| Crystal | Space group | System | Functional | Electron effective mass m* [m_e] |
|---|---|---|---|---|
| H2SeO3 | P1 | - | r2SCAN+D3(BJ) | 1.16 |
| TlO4Cl | F-43m, #216 | +2.25% biaxial strain parallel to (110), zero out-of-plane strain | PBE | 0.80 |